DFT results

CaMgNi4 in F-43m; DFT-r2SCAN; heat of formation: -0.1 eV/atom
H6K2LiMn in Fm-3m; DFT-HSE06; theoretical Eg: 0.0 eV